Computed values

At the r²SCAN+SOC level, orthorhombic AlInBP3(110) (#31) (10.5 Å film) shows an E_vac − E_CBM of 4.29 eV.